| Formula | Symmetry | Case | Method | Volume per atom [Å³/atom] |
|---|---|---|---|---|
| aluminum(II) oxide (AlO) | Imm2 | - | rVV10 | 15 |
| CaCo2GeP | I4mm | - | PBEsol | 15 |
| Ca2CoLa4Ni3 | Cm | (001)-plane biaxial strain: -1% | PBEsol | 25 |
| Au2In4Ni | R-3m | - | PBEsol | 21 |
| CsH6IrKRb | F-43m | - | LDA | 15 |
| HfPt3S8 | P-3m1 | - | rVV10 | 20 |
| Si2Sn | I4_1/amd | (110)-plane biaxial strain: -0.8% | AM05 | 24 |
| MgHg3S2Se2 | R3m | - | CAM-B3LYP+SOC | 27 |